cubic BaPbLaPO6 (F-43m, cubic), +3% (001) biaxial strain | DFT (PBEsol) | energy relative to the unstrained cell 20.18 meV/atom | mean in-plane stress, positive in tension 7.805 GPa
tetragonal HfZrGe2O8 (I-4, tetragonal), -1% strain applied along the [110] axis | PET-MAD-S 1.6 (machine-learned potential) | volume 10.3 Å³ per atom